According to DFT (r2SCAN), W2Ru in Cmmm (remark: without LO-TO splitting) has a top zone-centre optical mode of 216 cm-1.

According to MS-B86bl, YZr$_2$Al$_6$ in P6/mmm has a density of states within about 0.2 eV of the Fermi energy of 0.343 states/eV per atom.

According to DFT (r2SCAN), K$_2$CdSnS$_4$ in C2 has a volume of 28.7 A^3/atom.

At the DFT (r2SCAN) level, CaLaPdZn$_2$ in Imm2 (+2.4% biaxial strain in (100), no Poisson relaxation) shows a density of states within about 0.2 eV of the Fermi energy of 0.675 states/eV per atom, an elastic strain energy of 9.856 meV per atom and a mean in-plane stress σ$_∥$ (positive = tensile) of 2.704 GPa.